Crystal & Space group & Functional & Remark & Formation energy per atom [eV atom⁻¹] \\
\hline
cubic Sc$_{3}$SnO & Pm$\bar{3}$m & PBEsol & - & -1.63 \\
ScAl2Si & Cmcm & r2SCAN & - & -0.37 \\
Lu4SnC2Bi & P-6m2 & HSE06 & - & -0.71 \\
monoclinic ordered Ga$_{0.5}$Al$_{0.5}$P$_{0.25}$Sb$_{0.75}$ & Cm & OFR2 & doubtful: it includes the strain energy of another functional's geometry & -0.25 \\
trigonal MgNi$_{3}$Ag$_{2}$ & P$\bar{3}$m1 & MS0 & - & 0.17 \\
monoclinic ordered Mg$_{0.25}$Zn$_{0.75}$Te & Pm & r2SCAN & - & -0.67 \\
orthorhombic ZnTa$_{2}$O$_{6}$ (zinc tantalate) & Imm2 & MACE-MPA-0 (machine-learned potential) & - & -2.67 \\
Ta2RhNiCu2Al2 & P-4m2 & PET-OMat-S (machine-learned potential) & - & -0.35 \\
Cu2TeF6 & R-3 & PET-MAD-S 1.6+D3(BJ) (machine-learned potential) & - & -1.57 \\
Cs2KYNb2O8 & P3m1 & SevenNet-l3i5 (machine-learned potential) & - & -2.57 \\
trigonal InGa$_{5}$As$_{6}$ & P3m1 & PBEsol & - & -0.28 \\
tetragonal Ti$_{3}$Li & P4/mmm & WC & doubtful: it includes the strain energy of another functional's geometry & 0.16 \\
monoclinic ordered SrZn$_{2}$Al$_{0.5}$In$_{0.5}$Si & C2 & r2SCAN & - & -0.35 \\
monoclinic TaV$_{2}$N & C2/m & mBEEF & doubtful: it includes the strain energy of another functional's geometry & -0.76 \\
HfSnGe2O8 & Pmmm & r²SCAN+rVV10 & - & -2.33 \\
tetragonal MgCo$_{3}$Al$_{2}$ & P4/mmm & r2SCAN & - & -0.26 \\